{"formula": "Si₃H₃OBr₇·2H₂O", "sg": "P1", "xc": "HSE", "calculated Eg [eV]": 5.4}
{"formula": "Fe₂OCl₄", "sg": "C2/m", "xc": "HSE", "net magnetization [Bohr magnetons per atom]": 0.0}
{"formula": "FeNi₂Pt", "sg": "P4/mmm", "xc": "r2SCAN+rVV10", "V/N [Å3/atom]": 12}
{"formula": "EuB2O3F2", "sg": "P-3", "xc": "r²SCAN", "crystal density [g/cm3]": 4.89, "ΔE vs. competing phases [meV atom⁻¹]": 81, "cohesive energy of the solid [eV atom⁻¹]": 6.19}
{"formula": "TlInTe₂", "sg": "I-4m2", "xc": "GGA-PBE", "net magnetization [Bohr magnetons per atom]": 0.0}
{"formula": "Y₃Mn₂Co₁₃", "sg": "Cmmm", "xc": "r²SCAN", "crystal density [g/cm3]": 7.39, "cohesive energy of the solid [eV atom⁻¹]": 4.56, "total density of states (TDOS) at EF [per eV per atom]": 0.78}
{"formula": "NdRhAl4Si2", "sg": "P4/mmm", "xc": "GGA-PBE", "ΔEf [eV atom⁻¹]": -0.6}
{"formula": "LaNiPO", "sg": "P4/nmm", "xc": "r²SCAN", "modulus of rigidity (G) [GPa]": 49, "elastic modulus (E) [GPa]": 128}